Calculated properties

Within DFT (PBEsol), PtBa2Si [R3m, no. 160] is found to have a density of states within about 0.4 eV of the Fermi energy of 0.762 states/eV per atom. Within N12, Ir9ZrSc2 [P4/mmm, no. 123] is found to have a density of states within about 0.4 eV of the Fermi energy of 0.910 states/eV per atom. Within DFT (PBEsol), a neutral Fe vacancy in MnFe2CoNi8 [P4/mmm] (48-atom cell) is found to have a density of states within about 0.4 eV of the Fermi energy of 1.007 states/eV per atom, a spin polarization near EF of -19.80 %, a total spin moment per cell of 55.4 μ_B and a largest atomic spin magnetic moment of 2.898 μ_B. AgPt2Zr [I4/mmm, no. 139] was studied in r2SCAN meta-GGA, where its density of states within about 0.4 eV of the Fermi energy equals 0.348 states/eV per atom. Neutral Si on the Rh site in CuRhScSi2 [I-4m2, no. 119] (25 atoms/cell) was studied in SCAN+rVV10, where its density of states within about 0.4 eV of the Fermi energy equals 0.437 states/eV per atom. Within v2-sregTM, a neutral Ti vacancy (site 2 of 2) in Hf3Zr3Ti2N8 [Cm] (48-atom cell) is found to have a density of states within about 0.4 eV of the Fermi energy of 0.322 states/eV per atom. Within r2SCAN meta-GGA, neutral Mg on the Rh site in Ag2RhMg3 [P-3m1, no. 164] (48 atoms/cell) is found to have a density of states within about 0.4 eV of the Fermi energy of 0.317 states/eV per atom. Within HSE06 hybrid DFT, Ca2CuN2 [I4/mmm] is found to have a density of states within about 0.4 eV of the Fermi energy of 0.502 states/eV per atom.